Q: What does r²SCAN give for monoclinic GeS₂Se₃Y₆ in C2/m, no. 12?
A: The states at the Fermi level is 0.35 per eV per atom.

Task: estimate the r²SCAN result for rhombohedral Ag₆F₁₂Ta in R3̄, no. 148.
Answer: states at the Fermi level 0.35 per eV per atom